| Crystal | Symmetry | Method | Remark | E_f [eV per atom] |
|---|---|---|---|---|
| In3Al3As2N3Sb | No. 8 | PET-OMAD-S (machine-learned potential) | - | -0.21 |
| Ru2RhAl3 | No. 65 | HSE06 | - | -1.05 |
| CdHgZn2S4 | R3m | PET-MAD-S 1.6+D3(BJ) (machine-learned potential) | - | -0.77 |
| Zr5Co4Cu | No. 123 | PBEsol | - | -0.27 |
| Ni3ZnAl2 | P4/mmm | r2SCAN | - | -0.54 |
| Ag2GaBSe4 | No. 82 | r2SCAN | - | -0.33 |
| Ba2Sc2Si2O | I4/mmm | PBEsol | - | -1.35 |
| WCoP | No. 189 | TPSS | doubtful: it includes the strain energy of another functional's geometry | -0.46 |
| HfMo2SiC4 | P3m1 | HSE06 | - | 0.11 |
| Zr2MoCu | No. 225 | HSE06 | - | -0.03 |
| SnPbGe7Si | Cm | LDA+SOC | doubtful: it includes the strain energy of another functional's geometry | 0.10 |
| Ga6AsP2Sb3 | No. 12 | BEEF-vdW | - | 0.02 |